Computed values

[RPBE] SrCo2As2(101) surface (#139), 3.8 Å thin film (remark: doubtful: it includes the strain energy of another functional's geometry): surface energy = 0.74 J/m²
[rVV10] PtOSe (P3m1): shear modulus (Hill average) = 43.11 GPa, Young's modulus (Hill average) = 110.9 GPa, elastic constant C11 = 211.6 GPa, elastic constant C12 = 74.34 GPa, elastic constant C13 = 51.70 GPa, elastic constant C33 = 85.86 GPa
[r²SCAN] SnGeS4 (#88), Sb substitutional on Ge, substituted fraction x = 1/10 (remark: doubtful): net spin moment of the cell = 1 μB
[r²SCAN] VNbO4 (#109): density of states within about 0.4 eV of the Fermi level = 0.178 states/eV per atom, spin polarisation near the Fermi level = 99.20 %, largest spin moment on one atom = 1.467 μB
[PBE] CdMn2S4 (#227) (remark: not the ground state): density = 4.108 g/cm³, mean distance to the nearest neighbour = 2.470 Å, lattice constant a = 10.43 Å, mean distance from Cd to its 4 nearest neighbours = 2.528 Å
[PET-OMAD-S (machine-learned potential)] γ-CuBr (#216): formation energy = -0.31 eV per atom [lab value: formation enthalpy = -104.6 kJ/mol, or -0.5421 eV/atom (sphalerite)]
[r²SCAN] PtSb2 (P-3m1), (10-10) surface, 13.8 Å film: density of states within about 0.2 eV of the Fermi level = 0.447 states/eV per atom
[r²SCAN] AlN (Fm-3m), C substituting for N, 1 in 16 (remark: doubtful): net spin moment of the cell = 0.344 μB, largest spin moment on one atom = 0.074 μB